Calculated properties

HfZrO4 (P-1), C on O's site, an ordered alloy, on the 2i site with 1 Hf + 2 Zr + 1 O neighbours at a mean 2.20 Å; DFT-HSE06; nearest-neighbor C-Zr distance (charge state -1): 2.10 Å; off-centre displacement of the C atom at charge -1: 0.24 Å; nearest-neighbor C-Zr distance (charge state -2): 2.02 Å; off-centre displacement of the C atom at charge -2: 0.26 Å